DFT results

compound & space group & method & K$_{0}$ [GPa] \\
\hline
RuPt2Al4 & R-3m & PBEsol & 177 \\
Al$_{3}$AuZr$_{3}$Si$_{2}$ & P-62m & PET-OMat-S (machine-learned potential) & 124 \\
GaAl$_{2}$InSc$_{2}$N$_{6}$ & Pm & SevenNet-l3i5 (machine-learned potential) & 201 \\
Ga$_{2}$Pt$_{3}$Ba & P6/mmm & PET-OMat-S (machine-learned potential) & 110 \\
AlZnPtRu & F-43m & MACE-MPA-0 (machine-learned potential) & 204 \\
ZrTlLiF$_{6}$ & P312 & PBEsol & 27 \\
Mg$_{4}$RbPAs$_{2}$ & P4/mmm & PET-MAD-S 1.6+D3(BJ) (machine-learned potential) & 32 \\
Zr$_{2}$HfO$_{6}$ & Cm & PBEsol & 143 \\
ZrSc$_{2}$CdO & P4/mmm & HSE06 & 116 \\
TiNbTa & Imma & MACE-MPA-0 (machine-learned potential) & 150 \\
VPd5Zn & P4/mmm & PET-OMat-S (machine-learned potential) & 135 \\
BiInRb$_{2}$BrCl$_{5}$ & P1 & PET-MAD-S 1.6 (machine-learned potential) & 14 \\